Q: What does LDA give for C10H18Br2N4Te2Sn [P-1] (remark: doubtful)?
A: The electron effective mass m* is 1.56 m₀.

Task: estimate the r2SCAN result for ZnCN2 [P63/mmc] (remark: doubtful).
Answer: electron effective mass m* 0.49 m₀

Q: What does PBEsol give for Cr2KO8RbSr [R3m] ((0001)-plane biaxial strain: +4.5%)?
A: The electron effective mass m* is 2.84 m₀.

Task: estimate the r2SCAN+D3(BJ) result for HfS8W2 [P-3m1].
Answer: electron effective mass m* 0.79 m₀

Q: What does TM give for MgPSe3 [R-3]?
A: The electron effective mass m* is 0.61 m₀.

Task: estimate the r2SCAN+D3(BJ) result for C6H10O6 [C2] (under 6 GPa) (remark: doubtful).
Answer: electron effective mass m* 5.26 m₀

Q: What does r2SCAN give for Ag3AuHg2O8 [P-1]?
A: The electron effective mass m* is 2.90 m₀.

Q: What does optB88-vdW give for W2MoSe6 [P-6m2]?
A: The electron effective mass m* is 0.83 m₀.

Task: estimate the r2SCAN result for Lu2NaNbO6 [P2_1/c].
Answer: electron effective mass m* 1.62 m₀

Task: estimate the PBEsol result for Ba2H2Se [I4/mmm] (ε_[100] = -0.8%, uniaxial).
Answer: electron effective mass m* 0.45 m₀

Task: estimate the PBEsol+D3(BJ) result for C8H8OSe2 [P-1] (remark: doubtful).
Answer: electron effective mass m* 6.47 m₀

Task: estimate the PBEsol result for CaMnO8STe [P3m1].
Answer: electron effective mass m* 0.58 m₀

Task: estimate the PBEsol+D3(BJ) result for H4I3NSn [R3].
Answer: electron effective mass m* 0.23 m₀

Q: What does MGGAC give for CS2 [P42/mnm] (at 1 GPa)?
A: The electron effective mass m* is 1.07 m₀.

Task: estimate the r2SCAN result for F5LuMg [C2/c].
Answer: electron effective mass m* 0.55 m₀

Task: estimate the PBEsol+D3(BJ) result for C8H4N2S2 [P21/c] (remark: doubtful).
Answer: electron effective mass m* 6.96 m₀